AlAuCa₄ (P2₁/m, No. 11)
functional: DFT-r2SCAN
states at Fermi level with spin-orbit coupling: 0.62 per eV per atom

C8H19N2O2PS2 (P-1)
functional: r2SCAN+rVV10
mean Bader charge (C): 0.24 e
mean Bader charge (H): 0.08 e
mean Bader charge (P): 3.34 e
mean Bader charge (O): -1.37 e
mean Bader charge (N): -1.45 e
mean Bader charge (S): -0.57 e

MnRbIBr₂ (P2₁/m, No. 11)
functional: r2SCAN+U+rVV10
quadrupole coupling size (Mn): 46.3 MHz
highest NQR line (Mn): 12.9 MHz
field gradient Vzz (I): 24.1 ×10²¹ V/m²
field gradient's asymmetry (I): 0.36
quadrupole coupling size (I): 400 MHz
highest NQR line (I): 117 MHz

C₁₅H₁₇ClO (P2₁, No. 4)
functional: r2SCAN+rVV10
electrons per atom (filled shells, Cl 3p): 5.1
band centre from the valence band top (filled shells, Cl 3p): -3.21 eV

CuIr₂Ba (R3m, No. 160), 193Ir Mössbauer spectrum
functional: DFT-r2SCAN
mean isomer shift against Ir metal: 1.72 mm/s

Co₂P₂O₇ (cobalt pyrophosphate) (P1̄, No. 2)
functional: r2SCAN+U
hole mass (at 27° from b): 5.4 m_e
hole mass (at 37° from the normal to the bc plane): 7.4 m_e
hole mass (at 47° from a): 16 m_e

C₁₅H₁₄N₄O₄ (P1̄, No. 2)
functional: r2SCAN+rVV10 shifted to the HSE06 gap
theoretical onset above band gap: 0.04 eV
onset of direct absorption at 10 per μm: 2.92 eV
direct absorption at 589 nm: 0.00 per μm
efficiency of an ideal solar cell 0.5 μm thick by direct absorption: 10.2 %

FeCrMo (Imma, No. 74)
functional: DFT-r2SCAN
electrons per atom (filled shells, Mo 4d): 5.3
band centre from the Fermi level (filled shells, Mo 4d): -2.54 eV
electrons per atom (filled shells, Cr 3d): 5.2
band centre from the Fermi level (filled shells, Cr 3d): -2.20 eV
electrons per atom (filled shells, Fe 3d): 6.7
band centre from the Fermi level (filled shells, Fe 3d): -2.77 eV